AM05 run on In4As3Bi (P-43m) finished: lowest optical-branch frequency at the BZ center (negative for an imaginary mode) = 38.64 cm^-1
PBEsol run on In2Al3As5 (I-4m2) finished: lowest optical-branch frequency at the BZ center (negative for an imaginary mode) = 44.37 cm^-1
PBEsol run on MnP-type VS, -0.5% biaxial strain parallel to (001) finished: lowest optical-branch frequency at the BZ center (negative for an imaginary mode) = 139.2 cm^-1
r2SCAN run on PbCd4S5 (I4/mmm, No. 139) finished: lowest optical-branch frequency at the BZ center (negative for an imaginary mode) = 36.75 cm^-1